{"formula": "SnB2O3F2", "sg": "P31m, trigonal", "case": "substitutional Si on the B site (Si_{B})", "xc": "r²SCAN+rVV10 with HSE06 band edges", "remark": "further charges may be stable", "charge-state transition level (+/−) referenced to the VBM [eV]": 4.45, "charge-state transition level (+/−) under the CBM [eV]": 1.36}